{"formula": "Sb3O3(BO3)", "sg": "P-1", "xc": "DFT (r2SCAN)", "density [g/cm³]": 4.74, "energy above competing phases [meV/atom]": 46, "cohesive energy [eV/atom]": 4.74}
{"formula": "FeTaO4", "sg": "I41md", "xc": "harmonic phonons (r²SCAN+U, with PBEsol+U's Born charges)", "lowest optical phonon at Γ (negative if imaginary) by r2SCAN+U [cm⁻¹]": 92, "highest phonon at Γ without the LO shift by r2SCAN+U [cm⁻¹]": 852, "lowest phonon among the waves that double the cell (negative if imaginary) by r2SCAN+U [cm⁻¹]": 45, "most imaginary phonon (negative, or 0 if there is none) by r2SCAN+U [cm⁻¹]": 0, "top of the phonon spectrum by r2SCAN+U [cm⁻¹]": 852, "mean phonon frequency by r2SCAN+U [cm⁻¹]": 365}
{"formula": "CdTi4(AsO4)6", "sg": "P-1", "xc": "DD-r²SCANH with spin-orbit coupling", "theoretical band gap [eV]": 5.58}
{"formula": "LiGdHg10Se4S8", "sg": "Pc", "case": "(010) surface", "xc": "r²SCAN+rVV10", "surface energy [J/m²]": 0.35}
{"formula": "C", "sg": "Immm", "xc": "DD-r²SCANH", "theoretical band gap [eV]": 1.78, "observed": "C (diamond, Fd-3m): band gap = 5.4 eV (298 K)"}
{"formula": "rocksalt BaO", "xc": "r²SCAN+rVV10", "elongation of the equilibrium shape": 1, "flatness of the equilibrium shape": 1, "share of the equilibrium shape on its main form of face [%]": 100, "mean surface energy of the equilibrium shape [J/m²]": 0.53, "formation energy of a 5 nm particle [eV per atom]": -2.728, "sphericity of the equilibrium shape": 0.81}
{"formula": "ZrTiSn4", "sg": "F222", "xc": "r²SCAN+rVV10", "density [g/cm³]": 7.85, "energy above competing phases [meV/atom]": 39, "cohesive energy [eV/atom]": 4.48, "states at Fermi level [per eV per atom]": 0.37}
{"formula": "Y4Hf5N10", "sg": "P2/m", "xc": "DFT (LDA)", "formation energy [eV per atom]": -2.04}